Within hybrid DFT (HSE06), tetragonal AcOBr (100) in P4/nmm (4.3 Å slab) is found to have an average nearest-neighbor distance of 2.669 angstrom, a z$_{max}$ − z$_{min}$ of the slab's atomic positions of 3.424 angstrom and a minimum atomic pair distance r$_{min}$ of 2.363 angstrom.
Within DFT (PBEsol), tetragonal ScMnGe (100) in P4/nmm (9.5 Å slab) is found to have an average nearest-neighbor distance of 2.542 angstrom, a z$_{max}$ − z$_{min}$ of the slab's atomic positions of 7.611 angstrom and a minimum atomic pair distance r$_{min}$ of 2.425 angstrom.
Within DFT (r2SCAN), monoclinic Pt$_{4}$CuSn (010) in C2/m (9.4 Å slab) is found to have an average DOS within approximately ±0.2 eV of the Fermi level of 0.601 states/eV per atom.
orthorhombic La$_{2}$OSe$_{2}$ in Cmcm was studied in vdW-DF-cx, where its calculated bandgap energy equals 0.59 eV.
InGaTeS5 in P1 was studied in DFT (r2SCAN), where its bulk modulus B$_{0}$ equals 15 GPa.
The Hf$_{Ta}$ defect in trigonal TaWGe in P31m (on 1 of 9 sublattice sites) was studied in optPBE-vdW, where its average DOS within approximately ±0.4 eV of the Fermi level equals 0.469 states/eV per atom.
Within DFT-LDA, tetragonal MgLaCu$_{2}$Al (100) in I$\bar{4}$m2 (4.1 Å slab) is found to have a work function Φ of 3.23 eV.
Within DFT (PBEsol), the Bi$_{Sb}$ defect in orthorhombic AuSb in Pnma (on 1 of 16 sublattice sites) is found to have an average DOS within approximately ±0.4 eV of the Fermi level of 0.372 states/eV per atom.
Within DFT (r2SCAN), orthorhombic MoPt$_{2}$ (100) in Immm (5.5 Å slab) is found to have a surface energy γ of 2.22 J m-2.
Within r2SCAN+SOC, the Sc$_{Zr}$ defect (site 1 of 3) in monoclinic Zr$_{5}$P$_{2}$Se$_{4}$ in C2/m (on 1 of 15 sublattice sites) is found to have an average DOS within approximately ±0.4 eV of the Fermi level of 0.383 states/eV per atom.
Within DFT (PBEsol), tetragonal Hf$_{4}$SiP (101) in P4/mcc (4.0 Å slab) is found to have a work function Φ of 3.59 eV.
Within DFT (PBEsol), monoclinic K$_{2}$PbSeTe in P2$_{1}$/m is found to have a calculated bandgap energy of 1.08 eV.
The V$_{Mn}^{0}$ defect in trigonal MnFe$_{2}$Ni in P3m1 (calculated in a cell of 36 atoms) was studied in DFT (r2SCAN), where its M$_{tot}$ per cell equals 88.21 Bohr magnetons and its maximum local spin moment equals 3.732 Bohr magnetons.
Within DFT (PBEsol), monoclinic Mg$_{2}$Pd$_{2}$In$_{3}$ in C2/m is found to have a formation energy per atom of -0.44 eV per atom.
The (0001) surface of Fe3As in P63/mmc (6.3 Å film) was studied in hybrid DFT (HSE06) (remark: doubtful: it includes the strain energy of another functional's geometry), where its surface energy γ equals 1.08 J m-2.
Within BLYP, monoclinic MgHf$_{2}$S$_{4}$ (110) in C2/m (10.2 Å slab) is found to have a work function Φ of 3.88 eV.
Within r2SCAN+rVV10, CsLiI2 in P4/nmm is found to have a hole effective mass m$_{h}$* harmonically averaged over directions of 0.671 m0.
Within DFT (PBEsol), monoclinic Y$_{2}$Ni$_{2}$Si in C2/m is found to have a calculated bandgap energy of 0.00 eV.
V4NiGa in Cmmm was studied in DFT (PBEsol) (remark: without LO-TO splitting), where its top zone-centre optical mode equals 326 1/cm.
hexagonal V$_{2}$ZnN in P6$_{3}$/mmc was studied in rev-vdW-DF2, where its average DOS within approximately ±0.4 eV of the Fermi level equals 0.679 states/eV per atom.
Y3AuZn2Al2Ga in Amm2 was studied in MACE-MPA-0 (machine-learned potential), where its volume per atom equals 20.7 Å3/atom.
Within DFT (r2SCAN), a (10$\bar{1}$0)-oriented slab of LaRuZn (roughly 12 angstroms thick, using the ordered phase's crystallographic axes, outermost lanthanum atoms replaced by neodymium) is found to have a total magnetic moment per atom of 0.36 μB per atom.
Within DFT (PBEsol), the (100) surface of Zr2PtSi2 in Immm (5.7 Å film) is found to have an average DOS within approximately ±0.2 eV of the Fermi level of 0.708 states/eV per atom.
tetragonal SnS$_{2}$ (110) in I$\bar{4}$2d (8.1 Å slab) was studied in MS0, where its IP equals 6.85 eV. Experimentally, SnS2 (P-3m1) has an ionisation energy of 6.44 eV (single crystal, 300 K, slight surface contamination, possible band bending, XPS).